Calculated properties

RPBE on rescaled rev-vdW-DF2 geometries run on subsurface O_i in W(110), 5.3 O/nm² adlayer (3 per cell), weakest-bound atom placed in its most stable position 2.15 to 4.3 Å beneath the surface, all others adsorbed (remark: the same calculation in rev-vdW-DF2 missed its lab check on pure metals; not fully relaxed) finished: relative energy vs. surface O = 4.79 eV
rev-vdW-DF2 run on interstitial oxygen just below the Co/Si-terminated (100) surface of CoSi, O coverage 5.1 atoms/nm² (4 per cell), most weakly bound atom at its most stable subsurface site within 2.15 Å of the surface, the rest staying adsorbed (remark: this method missed its lab check on pure metals) finished: relative energy vs. surface O = 1.49 eV
BEEF-vdW on rescaled rev-vdW-DF2 geometries run on O absorbed interstitially just under the Si-terminated PtSi(011) surface, axes b < a < c, O adlayer of 5.1 atoms/nm² (4 per cell), minimum-energy site ≤ 2.37 Å deep for the most weakly bound atom, with the rest left on the surface (remark: the same calculation in rev-vdW-DF2 missed its lab check on pure metals; the layer reconstructs the surface, and other reconstructions may be lower; a whole plane shifted sideways, so it may depend on the slab's size; metastable, as a structure with a displaced host atom lies over 1 eV lower) finished: relative energy vs. surface O = 2.77 eV
r2SCAN+rVV10 on rescaled rev-vdW-DF2 geometries run on Ni-terminated δ-Ni₂Si(100) slab with O in a subsurface interstitial position, with b < a < c, O loading of 1.9 atoms/nm², energetically preferred site down to 2.15 Å beneath the surface (remark: the same calculation in rev-vdW-DF2 missed its lab check on pure metals; a whole plane shifted sideways, so it may depend on the slab's size) finished: relative energy vs. surface O = 2.47 eV